Simulation summary

1. tetragonal Cd5TeS4 (I-4m2, tetragonal): r2SCAN's bands fitted to HSE06's (with spin-orbit coupling) energy gap E_g of the band structure used, at the HSE06+SOC level 1.21 eV
2. CaFe2O4-type strontium yttrium oxide: r2SCAN's bands fitted to HSE06's (with spin-orbit coupling) energy gap E_g of the band structure used, at the HSE06+SOC level 5.31 eV
3. triclinic Zn3Cu2Sb4O16 (P1, triclinic): r2SCAN's bands fitted to HSE06's (with spin-orbit coupling) energy gap E_g of the band structure used, at the HSE06+SOC level 2.04 eV
4. orthorhombic tetraindium triselenide (Pnnm, orthorhombic): r2SCAN's bands fitted to HSE06's (with spin-orbit coupling) energy gap E_g of the band structure used, at the HSE06+SOC level 0.59 eV
5. tetragonal MgAg2SiTe4 (I-4, tetragonal), temperature: 900, bands: hse06, carriers: holes, doping: 19: r2SCAN's bands fitted to HSE06's (with spin-orbit coupling) energy gap E_g of the band structure used, at the HSE06+SOC level 1.55 eV
6. orthorhombic Mg4Te3Se (Pmm2, orthorhombic), temperature: 600, bands: hse06, carriers: holes, doping: 19: r2SCAN's bands fitted to HSE06's (with spin-orbit coupling) energy gap E_g of the band structure used, at the HSE06+SOC level 2.74 eV
7. tetragonal Cd3MgSe4 (I-42m, tetragonal): r2SCAN's bands fitted to HSE06's (with spin-orbit coupling) energy gap E_g of the band structure used, at the HSE06+SOC level 1.92 eV
8. KYTe2 (R-3m): r2SCAN's bands fitted to HSE06's (with spin-orbit coupling) energy gap E_g of the band structure used, at the HSE06+SOC level 1.66 eV